Computed values

compound & symmetry & functional & formation energy [eV per atom] \\
\hline
WPd$_{4}$Pt$_{4}$ & I4/mmm & r2SCAN & -0.18 \\
Na3Ag3P2 & R-3m & r²SCAN+rVV10 & -0.28 \\
NbRuOsGa & F$\bar{4}$3m & r2SCAN & -0.46 \\
SrSbS$_{2}$I & P2$_{1}$2$_{1}$2$_{1}$ & r²SCAN+rVV10 & -1.22 \\
Cd$_{2}$IBr$_{3}$ & Pmn2$_{1}$ & HSE06+D3 & -0.88 \\
SrPd & Fm$\bar{3}$m & r2SCAN & -0.42 \\
Li$_{2}$MgF$_{4}$ & Cmmm & r²SCAN+U & -3.39 \\
Pb2SnBrF5 & Cm & r²SCAN+rVV10 & -2.32 \\
NaLiSO$_{4}$ & P2$_{1}$2$_{1}$2$_{1}$ & r2SCAN & -2.00 \\
Sc$_{2}$Pt$_{2}$SnTe & P$\bar{4}$m2 & optB86b-vdW & -1.09 \\
K$_{4}$Sr$_{2}$As$_{2}$O & I4/mmm & r²SCAN+rVV10 & -1.17 \\
full-Heusler MnFe$_{2}$P & - & r2SCAN & -0.10 \\
SnNb$_{2}$Se$_{4}$ & R$\bar{3}$m & r²SCAN+rVV10 & -0.87 \\
Cs$_{6}$HgTe$_{4}$ & P6$_{3}$mc & r²SCAN+rVV10 & -1.13 \\
ThIrSb & F$\bar{4}$3m & r2SCAN & -1.05 \\
LiTaN$_{2}$ & P$\bar{6}$m2 & r²SCAN+rVV10 & -1.05 \\
CsBa$_{2}$Al$_{2}$H$_{11}$ & I4/mmm & r2SCAN & -0.45 \\
PdSeS & P2$_{1}$3 & r2SCAN & -0.26 \\
Cs$_{2}$Pd$_{3}$Si$_{3}$ & P$\bar{6}$2m & PBEsol & -0.19 \\
KNaNb$_{2}$O$_{6}$ & Imm2 & r2SCAN & -2.75 \\
CsLu(CO3)2 & P-4m2 & HSE06 & -2.19 \\
La$_{3}$NbSb$_{5}$ & P6$_{3}$/mcm & r²SCAN+rVV10 & -1.08 \\
ReRh & P-6m2 & r2SCAN & -0.13 \\
Li$_{2}$PdBe & F$\bar{4}$3m & r2SCAN & -0.24 \\
InGeP & Imm2 & r2SCAN & -0.19 \\
Na$_{5}$TaSi$_{2}$O$_{9}$ & P4mm & r2SCAN & -2.50 \\
YScTeSe & R3m & r2SCAN & -1.66 \\
Ca$_{2}$Yb$_{2}$Sb$_{2}$Te & P2$_{1}$2$_{1}$2$_{1}$ & r²SCAN+rVV10 & -1.40 \\
LuPdPb & P$\bar{6}$2m & PBE & -0.65 \\
Sc$_{2}$Ga$_{3}$N$_{5}$ & P3m1 & r2SCAN & -1.14 \\
SrPt$_{2}$As$_{2}$ & I4/mmm & r²SCAN+rVV10 & -0.73 \\
Pb$_{3}$Nb$_{6}$Si$_{4}$O$_{26}$ & P31m & r2SCAN & -2.72 \\